| Compound | Case | Method | Remark | Result |
|---|---|---|---|---|
| amorphous SiO2 surface carrying 4.1 × 10¹⁴ OH/cm² | band of the antisymmetric C-H stretch of CH2 bonded to C and Si (mixed with the antisymmetric C-H stretch of CH2 bonded to two C; one mode per cell) at the reacting site after the step O-H* + O-Si(nPr)Cl2* → (O)2Si(nPr)Cl* + HCl (earlier: Si(nPr)Cl3 binds at O-H and loses Cl as HCl), simulation cell of 1.5 nm² | GGA-PBEsol | one small patch, and a learned potential made the glass; the product may have lower forms | mean bond distance of the stretching bonds 1.108 Å |
| amorphous ternary oxide containing gallium and zinc in a mole ratio of 5 to 1 | O atom (bonded to 2 Ga and 1 Zn; 2.53 Å from the defect) at interstitial H (charge -1; as H on metal; nearest metals Zn at 1.7 Å, Ga at 1.7 Å, Ga at 2.6 Å, Ga at 2.6 Å and Ga at 3.3 Å) | HSE06 on r²SCAN geometries | such values missed their lab check; a learned potential made the glass; usually not the lowest form at this charge | ¹⁷O QCC (C_Q) 5.16 MHz |